- a-SiO2 (4.1 F/nm²), surface O atom (bonded to 2 Si; 2.7 Å below the surface's top heavy atom; one of 14 alike): PBEsol ΔSCF on r2SCAN+rVV10 geometries (remark: its lab check passed, but had no case like this; one small patch, and a learned potential made the glass; the surface is metastable, as it has a lower form) vacuum-referenced O 1s core-level binding energy calibrated against one experimental peak 538.78 eV, O 1s chemical shift referenced to the substrate's own O 1s line 0.01 eV